Simulation summary

Formula & Space group & Theory & Result \\
\hline
Ba2Ag2Bi2Se5S & Pm & HSE06 & avg. distance from Se to its 5 NNs 3.016 Å; avg. distance from S to its 5 NNs 3.013 Å \\
Y2Ag2TeSe3 & Cm & r2SCAN & avg. distance from Se to its 5 NNs 2.832 Å; avg. distance from Te to its 5 NNs 2.962 Å \\